Computed values

formula, symmetry, method, remark, formation energy per atom [eV per atom], observed
WRe, Pm-3m, PET-OMat-S (machine-learned potential), -, 0.1, -
half-Heusler HfNiSn, F-43m, GGA-PBEsol, -, -0.7, -
tantalum vanadium carbide (Ta3VC2), "P3m1, #156", PET-MAD-S 1.6 (machine-learned potential), -, -0.7, -
tantalum tungsten carbide (TaWC), "P3m1, #156", vdW-DF-cx, -, -0.4, -
LaVBN, P4/nmm, GGA-PBEsol, -, -0.8, -
PdSiGe, "I-4m2, #119", GGA-PBEsol, -, 0.0, -
hafnium titanium nitride (HfTi2N3), "P-3m1, #164", GGA-PBE, -, -1.7, -
NiAs-type magnesium selenide, "P6_3/mmc, #194", GGA-PBEsol, -, -1.3, MgSe (phase not stated): formation enthalpy -65.2 kcal/mol (298 K)
VNbCO, P3m1, r²SCAN, -, -1.3, -
A15 Zr3Sn, -, r²SCAN, -, -0.4, -
tetragonal thallium indium diselenide, "I4/mcm, #140", vdW-DF2, -, -0.6, -
lutetium titanium nitride (Lu3TiN4), "Pm-3m, #221", PET-OMAD-S (machine-learned potential), -, -1.6, -
sulvanite-type Cu3NbTe4, -, GGA-PBEsol, -, -0.3, -
vanadium molybdenum nitride (VMo3N4), "P-6m2, #187", LDA, doubtful: it includes the strain energy of another functional's geometry, -1.0, -
Li8SeS3, "Pm-3m, #221", GGA-PBEsol, -, -1.3, -
intermetallic Cu2RhPt, "P4mm, #99", r²SCAN, -, 0.0, -
MoSi3C4, P3m1, r²SCAN, -, -0.1, -
AlB2-type TiB2, P6/mmm, GGA-PBE, -, -1.1, "formation enthalpy -72 kcal/mol, or -1.04 eV/atom (298 K)"
LuNi2Ga2, I4/mmm, GGA-PBEsol, -, -0.5, -
Zr2Mo2CN, "I-4m2, #119", GGA-PBEsol, -, -0.5, -
zirconium titanium nitride (ZrTi3N4), "Cmmm, #65", GGA-PBE, -, -1.9, -
Ag3Rh, Pm-3m, SCAN, -, 0.2, -
Sn2GeSi, "P-4m2, #115", LAK, doubtful: it includes the strain energy of another functional's geometry, 0.1, -
Al2AsSb, "P-4m2, #115", PBE+D3(BJ), -, -0.2, -